First-principles data

Calculations on Au3Ca4Ge (space group Pmm2, #25) with r²SCAN yield a Ca 3d PDOS at E_F (states/eV/Ca atom) of 0.36, an Au 5d PDOS at E_F (states/eV/Au atom) of 0.034, a Ge 4s PDOS at E_F (states/eV/Ge atom) of 0.016 and a Ge 4p PDOS at E_F (states/eV/Ge atom) of 0.73.

Calculations on MoZr6Te2 (space group P-62m, #189) with r²SCAN yield a Zr 4d PDOS at E_F (states/eV/Zr atom) of 0.95, a Mo 4d PDOS at E_F (states/eV/Mo atom) of 0.82, a Te 5s PDOS at E_F (states/eV/Te atom) of 0.010 and a Te 5p PDOS at E_F (states/eV/Te atom) of 0.069.

With r²SCAN, we obtain for Ni5ZnTe (space group P4/mmm) a Ni 3d PDOS at E_F (states/eV/Ni atom) of 0.45, a Zn 3d PDOS at E_F (states/eV/Zn atom) of 0.006, a Te 5s PDOS at E_F (states/eV/Te atom) of 0.012 and a Te 5p PDOS at E_F (states/eV/Te atom) of 0.18.

With r²SCAN, we obtain for AlZnAgY (space group F-43m, #216) an Y 4d PDOS at E_F (states/eV/Y atom) of 0.48, an Ag 4d PDOS at E_F (states/eV/Ag atom) of 0.036, a Zn 3d PDOS at E_F (states/eV/Zn atom) of 0.007 and an Al 3p PDOS at E_F (states/eV/Al atom) of 0.23.

With r²SCAN, we obtain for Ra3OsO6 (space group I4/m) a Ra 6d PDOS at E_F (states/eV/Ra atom) of 0.060, an Os 5d PDOS at E_F (states/eV/Os atom) of 1.09 and an O 2p PDOS at E_F (states/eV/O atom) of 0.18.

Calculations on Co2Hf7As2 (space group Imm2, #44) with r²SCAN yield a Hf 5d PDOS at E_F (states/eV/Hf atom) of 0.76, a Co 3d PDOS at E_F (states/eV/Co atom) of 0.65, an As 4s PDOS at E_F (states/eV/As atom) of 0.013 and an As 4p PDOS at E_F (states/eV/As atom) of 0.076.

Calculations on GaWMn2 (space group Fm-3m, #225) with r²SCAN yield a Mn 3d PDOS at E_F (states/eV/Mn atom) of 0.42, a W 5d PDOS at E_F (states/eV/W atom) of 0.39, a Ga 4s PDOS at E_F (states/eV/Ga atom) of 0.034 and a Ga 4p PDOS at E_F (states/eV/Ga atom) of 0.13.

With r²SCAN, we obtain for W3Ge (space group Pm-3n, #223) a W 5d PDOS at E_F (states/eV/W atom) of 0.48, a Ge 4s PDOS at E_F (states/eV/Ge atom) of 0.011 and a Ge 4p PDOS at E_F (states/eV/Ge atom) of 0.085.

With r²SCAN, we obtain for Al8CuRh2 (space group C2/m, #12) a Rh 4d PDOS at E_F (states/eV/Rh atom) of 0.17, a Cu 3d PDOS at E_F (states/eV/Cu atom) of 0.095 and an Al 3p PDOS at E_F (states/eV/Al atom) of 0.22.

With r²SCAN+rVV10, we obtain for Bi2SnSr2 (space group P4/mbm, #127) a Sr 4d PDOS at E_F (states/eV/Sr atom) of 0.37, a Sn 5s PDOS at E_F (states/eV/Sn atom) of 0.089, a Sn 5p PDOS at E_F (states/eV/Sn atom) of 0.58, a Bi 6s PDOS at E_F (states/eV/Bi atom) of 0.053 and a Bi 6p PDOS at E_F (states/eV/Bi atom) of 0.56.

Calculations on Al6ZnPd2 (space group C2/m, #12) with r²SCAN yield a Pd 4d PDOS at E_F (states/eV/Pd atom) of 0.18, a Zn 3d PDOS at E_F (states/eV/Zn atom) of 0.015 and an Al 3p PDOS at E_F (states/eV/Al atom) of 0.20.

With r²SCAN, we obtain for ZnPd5Ca6 (space group Immm, #71) a Ca 3d PDOS at E_F (states/eV/Ca atom) of 0.26, a Pd 4d PDOS at E_F (states/eV/Pd atom) of 0.079 and a Zn 3d PDOS at E_F (states/eV/Zn atom) of 0.003.